Computed values

Calculations on Ga₃BP₄ in P4̄m2 (+2.25% (001) biaxial strain, out-of-plane dimension fixed) with MACE-MPA-0+D3(BJ) (machine-learned potential) (remark: without LO-TO splitting) yield a highest Γ-point phonon frequency of 500 1/cm.
With r²SCAN, we obtain for LiFeSn₂O₆ in R3 (remark: not the ground state; without LO-TO splitting) a highest Γ-point phonon frequency of 664 1/cm.
With LDA, we obtain for ScCu₄Au in F4̄3m a calculated Eg of 0.00 eV.
Calculations on Ta2SiB in P63/mmc with PBEsol yield a minimum optical phonon frequency ω_min at the Γ point (imaginary modes negative) of 84.42 1/cm, a phonon resistivity ρph perpendicular to c at T = 300 K of 24.51 uOhm cm, a c-axis ρe-ph at 300 K of 8.920 uOhm cm, an EPC constant λ of 0.351 and an electron mean free path at 300 K of 8.355 nm.
Calculations on NbZr₃Ga₂ in Fmm2 with PBEsol yield an atomic volume of 18.8 Å^3/atom.
With HISS, we obtain for Ba₂SeH₂ in P3̄m1 (at p = 8 GPa) a calculated minimum direct band gap of 3.168 eV.
With PET-MAD-S 1.6 (machine-learned potential), we obtain for Ag₃PtCu₂Al₂ in Fmmm (remark: doubtful: the cell and its end members may not have kept one structure) a ΔH_mix relative to Pt₂CuAl (P4/mmm) and Ag₂CuAl (P4/mmm) of 5.658 meV/atom.
With PBEsol, we obtain for Ba3PtO4 in I4/mmm (-0.5% biaxial strain in the (001) plane) an ε∞ (isotropic average) of 5.688, a direction-averaged n(0) of 2.385 and a birefringence (ne − no) of -0.240.